DFT results

Crystal	System	Theory	Remark	Result
bare (100) face of TiN	surface Ti atom (bonded to 5 N, and to C of the adsorbate; level with the adsorbate-free surface's top heavy atom) beside reacted hexafluorobutadiene (split into C4F5 (on Ti) and F (on Ti)), adsorbed at a surface density of 0.86 × 10¹⁴ per cm²	PBEsol ΔSCF on r²SCAN+rVV10 geometries	its lab check passed, but had no case like this; its calibration, in a metal, may not carry over; other products may be lower	Fermi-referenced Ti 2p3/2 XPS binding energy calibrated to a single measured peak 454.88 eV
m-phase HfO₂(010) film between TiN(001) contacts with 3.7 added oxygen atoms per square nanometer	mean line of the regular Ti atoms inside the electrode in a stack	r²SCAN ΔSCF	one small model of the interface	XPS binding energy of Ti 2p3/2 with respect to the Fermi level, calibrated to a single experimental line 454.97 eV
clean C54 TiSi₂(001) surface	surface Ti atom (bonded to 8 Si, and to P of the adsorbate; level with the adsorbate-free surface's top heavy atom) beside intact adsorbed PH3, adsorbed at a surface density of 0.64 × 10¹⁴ per cm²	RPBE ΔSCF on r²SCAN+rVV10 geometries	its lab check passed, but had no case like this; the thin slab distorts; the surface is metastable, as it has a lower form; its calibration, in a metal, may not carry over; at best metastable, as a reacted form is lower	Fermi-referenced Ti 2p3/2 XPS binding energy calibrated to a single measured peak 453.72 eV
fluorinated anatase TiO2(001), with 4.7 terminal F per nm²	surface Ti atom (bonded to 5 O; 1.6 Å below the surface's top heavy atom; one of 3 alike)	HSE06 ΔSCF on r²SCAN+rVV10 geometries	its lab check passed, but had no case like this; the real surface's full reconstruction is left out; its calibration, in a metal, may not carry over; less sure for a transition metal in a compound	Ti 2p3/2 CEBE (vs. vacuum, calibrated to one measured line) 464.47 eV
bare (110) face of RuAl	Ti atom (bonded to 4 F, and to Ru of the surface) of intact adsorbed TiF4, adsorbed at a surface density of 1.00 × 10¹⁴ per cm²	r²SCAN ΔSCF on r²SCAN+rVV10 geometries	its lab check passed, but had no case like this; its calibration, in a metal, may not carry over; less sure for a transition metal in a compound	Fermi-referenced Ti 2p3/2 XPS binding energy calibrated to a single measured peak 455.61 eV